Simulation summary

[PBE] wurtzite aluminum antimonide (space group P6_3mc): lattice constant a = 4.395 Å, lattice constant c = 7.232 Å, density = 4.084 g/cm³, mean distance to the nearest neighbour = 2.696 Å [experiment: AlSb (cubic, F-43m): density = 4.26 g/cm³ (298 K)]
[PBEsol] Sr2HfSnO6 (space group P4/mmm), under an applied pressure of 7.5 GPa: lattice constant a = 4.033 Å, lattice constant c = 8.013 Å, density = 7.241 g/cm³, mean distance to the nearest neighbour = 2.172 Å, shortest distance from Sr to its first shell of neighbours = 2.830 Å, longest distance from Sr to its first shell of neighbours = 2.855 Å
[PBEsol] CoNiSi2 (space group Pmc2_1), -2.4% (001) biaxial strain: lattice constant a = 3.032 Å, lattice constant b = 5.612 Å, lattice constant c = 5.315 Å, density = 6.380 g/cm³, mean distance to the nearest neighbour = 2.248 Å, shortest distance from Ni to its first shell of neighbours = 2.270 Å
[PBEsol] HfZr2Ti2N5 (space group R-3m), uniaxial strain ∥ [0001]: -1%: lattice constant a = 3.128 Å, lattice constant c = 37.82 Å, density = 8.187 g/cm³, mean distance to the nearest neighbour = 2.184 Å, shortest distance from N to its first shell of neighbours = 2.142 Å, longest distance from N to its first shell of neighbours = 2.273 Å
[PBE] In4Ga4Se6TeS (space group Amm2), uniaxial strain ∥ [010]: -1%: lattice constant a = 6.437 Å, lattice constant b = 11.49 Å, lattice constant c = 11.68 Å, density = 5.275 g/cm³, mean distance to the nearest neighbour = 2.629 Å, shortest distance from S to its first shell of neighbours = 2.335 Å
[PBEsol] In2AlP2Sb (space group Imm2): lattice constant a = 4.187 Å, lattice constant b = 4.227 Å, lattice constant c = 17.84 Å, density = 4.631 g/cm³, mean distance to the nearest neighbour = 2.524 Å, shortest distance from Al to its first shell of neighbours = 2.433 Å
[PBE+D3(BJ)] TiMoSe2Te2 (space group Pm): lattice constant a = 5.985 Å, lattice constant b = 3.456 Å, lattice constant c = 13.16 Å, density = 6.872 g/cm³, mean distance to the nearest neighbour = 2.598 Å, β of the conventional cell = 98.53 °
[PBE] ordered SnS0.4Se0.6 (space group R-3m): lattice constant a = 4.226 Å, lattice constant c = 51.67 Å, density = 5.577 g/cm³, mean distance to the nearest neighbour = 2.971 Å, shortest distance from Se to its first shell of neighbours = 3.018 Å, longest distance from Se to its first shell of neighbours = 3.020 Å